When the etch step (*O)3GeF + H2O(g) → (*O)2GeF(OH) + *OH (H2O breaking the Ge-O back bond; Ge in place of the reacting Si atom) on low-cristobalite SiO<sub>2</sub>(101) carrying 4.9 single silanol (≡Si–OH) sites per nm² (1.63 nm² cell) is calculated with r²SCAN+rVV10, the r(Ge–O) (newly formed bond, product) is 1.75 angstrom and the r(O–H) (newly formed bond, product) is 0.98 angstrom.